| Crystal | Space group | Case | Functional | Remark | Surface energy [J/m²] |
|---|---|---|---|---|---|
| DyCuOSe | P4/nmm | (001) surface | r2SCAN+rVV10 | may be polar | 1.87 |
| (01-15)-oriented Fe2Co4GaSi surface | R-3m | - | r²SCAN | - | 2.61 |
| (110)-oriented TeSe5 surface | C2 | - | r2SCAN+rVV10 | - | 0.21 |
| CsLi2BS3 | Pnma | (010) surface | r2SCAN+rVV10 | - | 0.36 |
| (001)-oriented Ag2InGaS4 surface | I-42m | - | r²SCAN | - | 0.37 |
| (01-1)-oriented CuNi3O6 surface | P-1 | - | r²SCAN | - | 1.18 |
| NiZnSb | F-43m | (111) surface, no spin | r²SCAN | - | 0.97 |
| (001)-oriented HfMoGe surface | Pnma | - | r2SCAN+rVV10 | - | 2.58 |
| (10-11)-oriented Ti4AlBN2 surface | P63/mmc | - | r²SCAN | - | 2.05 |
| (0001)-oriented Ni2FeSbO6 surface | R3 | - | r2SCAN+U | - | 1.06 |
| (112)-oriented ordered Mg0.5Cd0.5Te surface | P-4m2 | - | r²SCAN | - | 0.33 |
| TiTaN2 | P4/mmm | (210) surface | r²SCAN | - | 1.78 |
| (130)-oriented Ti4CuO2 surface | Cmcm | - | r²SCAN | - | 1.68 |
| (011)-oriented Co5Ga6 surface | Immm | - | r²SCAN | - | 1.69 |
| (221)-oriented YPt2Zn4 surface | P42/mnm | - | r²SCAN | - | 1.27 |
| (21-30)-oriented Zr5In3C surface | P63/mcm | - | r²SCAN | - | 1.57 |
| (211)-oriented Mg8In surface | I4/mmm | - | r²SCAN | - | 0.73 |
| (10-12)-oriented La3As2Te surface | P-3m1 | - | r²SCAN | - | 0.60 |
| Hf2MoIr | Fm-3m | (331) surface | r²SCAN | - | 2.62 |
| (0001)-oriented Zn2NiSeO6 surface | R3 | - | r2SCAN+U | - | 0.55 |
| MgTe | F-43m | (331) surface | r²SCAN | may be polar | 0.56 |
| La2HfO5 | Pnma | (101) surface | r²SCAN | - | 0.99 |
| Ti2GaC MAX phase | P63/mmc | (10-10) surface | r²SCAN | - | 2.01 |
| Mg7Tl2 | P-31m | (0001) surface | r²SCAN | - | 0.54 |
| Th2Rh2Hg | P4/mbm | (201) surface | r2SCAN+rVV10 | - | 1.38 |
| (103)-oriented InGe2Te3 surface | Immm | - | r2SCAN+rVV10 | - | 0.35 |
| (111)-oriented dicobalt nitride surface | Pnnm | - | r²SCAN | - | 1.26 |
| ZnTiF6 | R-3 | (2-1-16) surface | r2SCAN+U+rVV10 | - | 0.62 |
| (001)-oriented CoPtAl surface | Cmcm | - | r²SCAN | - | 1.67 |
| (113)-oriented RbPrTe4 surface | P4/nbm | - | r2SCAN+rVV10 | - | 0.48 |
| (001)-oriented CaLa2Te4 surface | I-42d | - | r2SCAN+rVV10 | - | 0.68 |
| (010)-oriented NaCa2OsO6 surface | P21/c | - | r²SCAN | - | 0.81 |